Calculated properties

## CsNiGaF$_6$ [Imma]
r²SCAN+U results
mean atomic volume: 15.0 Å3/atom

## NaEuAu$_3$P$_2$ [R-3m]
r2SCAN results
mean atomic volume: 24.5 Å3/atom

## NbMn$_2$B$_4$ [Immm]
r2SCAN results
mean atomic volume: 8.9 Å3/atom

## KSiF5 [P42nm]
PBE results
mean atomic volume: 25.3 Å3/atom